crystal, symmetry, method, remark, result
CsPb2F5, I4/mcm, hybrid DFT (HSE06), -, computed minimum vertical gap between the valence and conduction bands 5.33 eV
LiTh₄Sb₂Te₃, R-3m, r2SCAN+rVV10, -, heat of formation -1.19 eV per atom
"WS₂ with Nb impurities at 10^19.8 cm⁻³, grown at 1100 °C under conditions corresponding to 0.76 on a scale from anion-poor (0) to anion-rich (1)", -, r2SCAN, "in holes, at the solubility limit", log10 of the doping limit in cm⁻³ 20.84
Cd(OH)₂·H₂O, P2₁/m, r2SCAN+rVV10, -, ρ_calc 3.92 g cm⁻³; formation energy with respect to competing phases 7 meV per atom; atomization energy per atom 3.54 eV per atom